Calculated properties

Pd(111) on ZrSiO4(100) (zircon structure) was studied in r2SCAN+rVV10, where its interfacial separation equals 1.93 Å.
amorphous Al2O3 on GaSb(001) was studied in r2SCAN with dielectric-dependent hybrid r2SCAN band edges (remark: a learned potential made the glass; this method failed its lab check), where its VBO (hole barrier) equals 4.93 eV and its internal photoemission barrier equals 2.44 eV.
Within HSE06+SOC, the junction between Zn0.25Mg0.75Se0.75Te0.25 and CdS0.625Se0.3125Te0.0625, pseudomorphic on GaSb(001) is found to have a conduction-band edge of CdS0.625Se0.3125Te0.0625 above that of Zn0.25Mg0.75Se0.75Te0.25 of -1.028 eV, a valence-band edge of Zn0.25Mg0.75Se0.75Te0.25 above that of CdS0.625Se0.3125Te0.0625 of 0.018 eV, a computed band gap of Zn0.25Mg0.75Se0.75Te0.25 of 2.520 eV and a computed band gap of CdS0.625Se0.3125Te0.0625 of 1.509 eV.
a film of orthorhombic Ir2Si(010) on monoclinic TaON(100) was studied in r2SCAN+rVV10 (remark: this method failed a lab check: work of separation), where its work per unit area to separate the interface into two free surfaces equals 1.53 J m-2.